DFT (PBEsol) run on monoclinic Mo₂TiSi₂Ge₄ (C2, monoclinic) finished: density of states within about 0.4 eV of the Fermi energy = 0.401 states/eV per atom, formation energy referenced to the C222 phases of TiMo₂Ge₆ and TiMo₂Si₆ = 22.07 meV atom⁻¹
DFT (LDA) run on Cu2ZnGeTe4 (I-42m), Sn substituting for Ge, 1 in 4 finished: substitution energy E_sub = -0.24 eV
N12 run on hexagonal InTi₄GeC₂ (P6̄m2, hexagonal) finished: density of states within about 0.2 eV of the Fermi energy = 0.418 states/eV per atom
hybrid DFT (HSE06) run on monoclinic In₄Au₅Co (Cm, monoclinic) finished: density of states within about 0.2 eV of the Fermi energy = 0.332 states/eV per atom
DFT (PBEsol) run on tetragonal ordered MgSn₀.₅Si₀.₅P₂(1 0 0) slab (I4̄, tetragonal), 11.6 Å thick finished: ionization potential = 5.14 eV
DFT (r2SCAN) run on monoclinic Al₅In₂As₇ (Cm, monoclinic), Sn substituting for Al (site 2 of 5), 1 of 15 replaced finished: length of lattice vector a = 13.62 angstrom, b lattice parameter = 4.142 angstrom, c-axis length = 12.33 angstrom, mean dopant-site bond length (CN = 4) = 2.661 angstrom, atomic volume change ΔΩ/Ω_0 = 1.739 %
DFT (PBEsol) run on cotunnite HfO2 (Pnma), Mo substituting for Hf, 1 in 8 finished: substitution energy E_sub = 6.17 eV
DFT (PBEsol) run on Hf3Pd4Bi2Sb2 (Fmm2), Ta substituting for Hf (site 2 of 2), 1 in 9 finished: theoretical gap between the highest occupied and lowest unoccupied levels = 0.000 eV
DFT (PBEsol) run on monoclinic PtSeTe(0 1 0) slab (P2₁/m, monoclinic), 9.8 Å thick finished: workfunction = 4.97 eV
hybrid DFT (HSE06) run on NbVMo2B4 (Amm2), (010) surface, 7.9 Å film finished: workfunction = 4.18 eV
hybrid DFT (HSE06) run on monoclinic ordered Sn₀.₅Ge₀.₅Te(0 1 0) slab (Cm, monoclinic), 8.6 Å thick finished: electron affinity = 3.89 eV
AM05 run on cubic Pd₃S₄ (Fd3̄m, cubic), Cl substituting for S, 1 of 32 replaced finished: density of states within about 0.4 eV of the Fermi energy = 0.473 states/eV per atom
PET-OMAD-S (machine-learned potential) run on monoclinic ZnMgCdS₃ (Pm, monoclinic) finished: Voigt–Reuss–Hill shear modulus = 20.08 GPa, Hill Young's modulus E_H = 54.42 GPa, highest Γ-point phonon frequency of the simulation cell = 358.0 cm-1, formation energy referenced to the R3m phases of CdZn₂S₃ and CdMg₂S₃ = 3.773 meV atom⁻¹, ν (Hill average) = 0.355, speed of sound (longitudinal, polycrystalline) = 4.891 km s⁻¹
DFT (PBEsol) run on orthorhombic Ru₆Cu₂Ni (Immm, orthorhombic) finished: mean atomic volume = 12.6 Å³/atom
DFT (r2SCAN) run on tetragonal InCaN(1 0 0) slab (P4/nmm, tetragonal), 10.9 Å thick finished: density of states within about 0.2 eV of the Fermi energy = 0.145 states/eV per atom
DFT (r2SCAN) run on tetragonal SnCd₃S₄ (P4/mmm, tetragonal), neutral Sn on the Cd site (site 2 of 2), 32-atom simulation cell, with respect to the elemental phases finished: ΔE_f = 0.82 eV
hybrid DFT (HSE06) run on tetragonal ordered LaSe₀.₈S₀.₂(1 0 0) slab (I4/mmm, tetragonal), 6.3 Å thick finished: workfunction = 2.28 eV
hybrid DFT (HSE06) run on beta-Ga₂O₃ finished: length of lattice vector a = 12.28 angstrom, b lattice parameter = 3.042 angstrom, c-axis length = 5.808 angstrom [expt.: a = 4.982, c = 13.433 Å (298 K, on the paper's own axes)]
hybrid DFT (HSE06) run on Hf2NbVN4 (Cm) finished: density of states within about 0.4 eV of the Fermi energy = 0.173 states/eV per atom
DFT (PBEsol) run on arsenopyrite-type FeAsSe(0 1 0) slab, 8.7 Å thick finished: surface energy γ = 1.31 J/m^2
DFT (PBEsol) run on hexagonal IrRu₅(101̄0) slab (P6̄2m, hexagonal), 8.1 Å thick finished: workfunction = 4.50 eV
DFT (PBEsol) run on PdLi₂I₆, 2D sheet finished: ionization potential = 6.04 eV
MS-B86bl run on Heusler Fe₂MnSi finished: density of states within about 0.4 eV of the Fermi energy = 0.720 states/eV per atom, spin polarization ratio near the Fermi energy = 97.64 %, largest atomic spin magnetic moment = 2.586 μ_B
DFT (LDA) run on cubic InCuPtHf(1 1 0) slab (F4̄3m, cubic), 6.8 Å thick (remark: doubtful: it includes the strain energy of another functional's geometry) finished: surface energy γ = 1.96 J/m^2